Computed values

Q: What does r²SCAN give for ordered Ge$_{0.125}$Si$_{0.875}$ (space group Cm)?
A: The calculated density is 2.739 g/cm³, the mean nearest-neighbor separation is 2.357 Å, the a-axis length is 12.81 Å, the unit-cell edge length b is 3.865 Å, the lattice constant c is 6.693 Å and the conventional unit-cell parameter β is 100.0 deg.